| Formula | Space group | Case | Theory | Remark | Result |
|---|---|---|---|---|---|
| zeta-Nb₂O₅ | - | Cr incorporated on the Nb sublattice | DFT-HSE06 | - | nearest-neighbour Cr–O distance, charge state -2 1.91 Å; distance of the Cr atom from the lattice site, charge -2 0.19 Å |
| α-quartz GeO₂ | P3₁21, trigonal | Cr interstitial | DFT-r2SCAN | this charge state isn't settled | nearest-neighbour Cr–O distance, charge state +5 1.67 Å; nearest-neighbour Cr–O distance, charge state +3 2.00 Å; nearest-neighbour Cr–O distance, charge state +2 2.02 Å; nearest-neighbour Cr–O distance, charge state 0 1.85 Å |
| orthorhombic Si₂ON₂ | Cmc2₁, orthorhombic | Cr interstitial | DFT-HSE06 | - | nearest-neighbour Cr–O distance, charge state +2 2.11 Å; nearest-neighbour Cr–O distance, charge state +1 2.25 Å; nearest-neighbour Cr–O distance, charge state -1 2.28 Å; nearest-neighbour Cr–N distance, charge state -3 2.01 Å |
| monoclinic ZrO₂ | - | Cr incorporated on the Zr sublattice | DD-RSH-CAM | - | nearest-neighbour Cr–O distance, charge state +2 1.59 Å; distance of the Cr atom from the lattice site, charge +2 0.27 Å; nearest-neighbour Cr–O distance, charge state +1 1.59 Å; distance of the Cr atom from the lattice site, charge +1 0.29 Å; nearest-neighbour Cr–O distance, charge state 0 1.79 Å; distance of the Cr atom from the lattice site, charge 0 0.29 Å |
| rhombohedral Pb₂ZrTiO₆ | R3m, rhombohedral | Cr incorporated on the Zr sublattice | DFT-r2SCAN | - | nearest-neighbour Cr–O distance, charge state -1 1.96 Å; distance of the Cr atom from the lattice site, charge -1 0.17 Å |
| bixbyite In₂O₃ | Ia3̄, cubic | Cr interstitial | DFT-HSE06 | this charge state isn't settled | nearest-neighbour Cr–O distance, charge state +3 1.98 Å |
| ZnInGaO4 | R3m | interstitial Cr | DFT-HSE06 | this charge state isn't settled | nearest-neighbour Cr–O distance, charge state +3 1.98 Å; nearest-neighbour Cr–O distance, charge state +2 2.01 Å |
| MgAl₂O₄ spinel | - | Cr incorporated on the Al sublattice | DFT-HSE06 | - | nearest-neighbour Cr–O distance, charge state +1 1.90 Å; distance of the Cr atom from the lattice site, charge +1 0.00 Å; nearest-neighbour Cr–O distance, charge state 0 1.97 Å; distance of the Cr atom from the lattice site, charge 0 0.00 Å; nearest-neighbour Cr–O distance, charge state -1 2.04 Å; distance of the Cr atom from the lattice site, charge -1 0.00 Å |